{"compound": "SiCl₂N(CH₃)₂* on Si-terminated HfSi(210) (cell axes b < c < a)", "method": "rev-vdW-DF2", "remark": "this method missed its lab check; some starts fell apart, so it may be short-lived", "formation energy w.r.t. CH₄(g), NH₃(g), SiH₄(g), HCl(g) and H₂(g) [eV]": -2.25}
{"compound": "molecular O₂ at an interstitial site in a-In-Zn-O (In:Zn atomic ratio 1:2)", "system": "at a site beside a void where it rests at charge 0 as a triplet O2 molecule, with O bonded to Zn at 2.25 Å, Zn at 2.41 Å, and O bonded to no metal, Fermi level at the conduction band minimum, against O2 gas", "method": "HSE06 (relaxed in HSE06)", "remark": "a learned potential made the glass; not checked against measurements, and a related check on crystals missed; without dispersion; one site in one model; includes a lasting rearrangement of the glass", "formation energy in charge state -1 [eV]": 0.79}
{"compound": "SiH₂* on Si-terminated Mo₃Si(110) precovered with 14.8 Si*/nm²", "system": "1.35 nm² surface supercell", "method": "rev-vdW-DF2", "remark": "this method missed its lab check on clean surfaces; the surface itself rearranges; an adsorbed state may be short-lived; the layer has a lower arrangement that the search missed", "ΔE_form (ref. SiH₄(g) and H₂(g)) [eV]": -0.66, "change in adsorbate binding energy from the clean surface (positive = weakened, negative = strengthened) [eV]": 0.34}
{"compound": "fluorine interstitial defect in amorphous In-Ga-Zn oxide of metal composition In:Ga:Zn = 1:4:1", "system": "site where it relaxes to a fluoride ion in the -1 charge state, F coordinated to two Ga (1.94, 2.19 Å) and one In (2.22 Å), Fermi level at the CBM, referenced to ½F₂", "method": "hybrid DFT (HSE06)", "remark": "a learned potential made the glass; not checked against measurements; one site in one model; includes a lasting rearrangement of the glass", "formation energy in charge state -1 [eV]": -3.11}
{"compound": "Hf on Si's site near the interface of monoclinic HfO2(001) on amorphous SiO2", "system": "2.6 Å into the amorphous SiO2 from interface 2, at a site bonded to 4 O, Fermi level at the VBM of monoclinic HfO2, against hcp Hf and Si", "method": "DFT (r2SCAN)", "remark": "one site in one model; not checked against measurements", "defect formation energy in charge state 0 [eV]": -0.76}
{"compound": "Hf-site Y near the a-HfO₂/a-InGaZn₄O₇ interface", "system": "depth 0.7 Å in a-HfO₂ from interface 1, CN(O) = 5, EF at the a-InGaZn₄O₇ VBM, chemical potentials from hcp Y and hcp Hf", "method": "HISS", "remark": "one site in one model; a hybrid's energy for a metal is a doubtful reference; not checked against measurements", "defect formation energy in charge state +1 [eV]": -0.19, "defect formation energy in charge state -1 [eV]": 4.15}
{"compound": "BH₂ adsorbed on the (111) face of rhodium with an existing adlayer of 1.9 acac/nm²", "system": "1.57 nm² cell, acac: acetylacetonate", "method": "optB88-vdW//rev-vdW-DF2", "remark": "the same calculation in rev-vdW-DF2 missed its lab check on clean surfaces", "ΔE_form (ref. BH₃(g) and H₂(g)) [eV]": -2.06}
{"compound": "Ti(N(CH3)2)3Cp adsorbed on Si-terminated C54-TiSi2(111) precovered with 17.6 Ti per nm²", "system": "1.82 nm² cell", "method": "rev-vdW-DF2", "remark": "this method missed its lab check on clean surfaces", "ΔEf (reference: Ti(N(CH₃)₂)3Cp gas) [eV]": -3.61}
{"compound": "a Si vacancy near the interface of SiO2 on Si0.75Ge0.25(110) strained to Si", "system": "6.5 Å into the Si0.75Ge0.25 from interface 2, at a site bonded to 2 Ge + 2 Si, Fermi level at the VBM of Si0.75Ge0.25, against Si", "method": "HISS", "remark": "one site in one model; the defect moves or rebonds away from this site; not checked against measurements", "defect formation energy in charge state -3 [eV]": 7.40}
{"compound": "Al(C2H5)Cl adsorbed on Al-terminated NiAl(100)", "method": "r²SCAN+rVV10//rev-vdW-DF2", "remark": "the same calculation in rev-vdW-DF2 missed its lab check", "formation energy w.r.t. Al(s) + CH₄(g) + HCl(g) + H₂(g) [eV]": -1.24}
{"compound": "atomic Ru adsorbed on Ru/Si-terminated CsCl-type RuSi(110) precovered with 4.1 F per nm²", "system": "0.97 nm² cell", "method": "RPBE//rev-vdW-DF2", "remark": "the same calculation in rev-vdW-DF2 missed its lab check on clean surfaces; the surface itself rearranges", "ΔEf (reference: Ru(s)) [eV]": 1.52, "change in adsorbate binding energy from the clean surface (positive = weakened, negative = strengthened) [eV]": -0.11}
{"compound": "H interstitial in an amorphous In-Si mixed oxide (In:Si = 5:1 by moles of metal)", "system": "averaged across sites, EF at the CBM, relative to half the H₂ energy", "method": "DD-PBE0", "remark": "a learned potential made the glass; not checked against measurements; some of its traps are shallow in r2SCAN, and may ionise in a larger cell", "formation energy in charge state -1 [eV]": 0.08}
{"compound": "H interstitial near the Si₃N₄/GaN(11̄00) interface", "system": "5.8 Å into the GaN from interface 2, bonded to 1 Ga + 1 N at charge +1, bonded to 3 Ga at charge -1, Fermi level at the VBM of GaN, against H2 molecules", "method": "HISS", "remark": "one site in one model; not checked against measurements", "defect formation energy in charge state +1 [eV]": -1.04, "defect formation energy in charge state -1 [eV]": 5.49}
{"compound": "one added water molecule (whole or as two hydroxyls) in amorphous Ga2O3", "system": "at a site beside a void where it rests at charge 0 as two hydroxyls, with O bonded to Ga at 1.82 Å, Ga at 2.08 Å, and O bonded to Ga at 1.88 Å, Ga at 1.98 Å, Fermi level at the conduction band minimum, against water vapour", "method": "DD-PBE0", "remark": "a learned potential made the glass; not checked against measurements, and a related check on crystals missed; without dispersion; one site in one model", "formation energy in charge state 0 [eV]": -1.40}
{"compound": "Al(CH₃CH(CH₂)CH₃)Cl(ads) on Ni₂Al₃(101̄1) (Al-terminated)", "method": "rev-vdW-DF2", "remark": "this method missed its lab check", "formation energy w.r.t. Al(s) + CH₄(g) + HCl(g) + H₂(g) [eV]": 0.11}
{"compound": "Sc(N(CH3)2)2 adsorbed on Sc/Si-terminated ScSi(010) (axes c < a < b)", "method": "rev-vdW-DF2", "remark": "this method missed its lab check", "formation energy w.r.t. Sc(s) + CH₄(g) + NH₃(g) + H₂(g) [eV]": 1.01}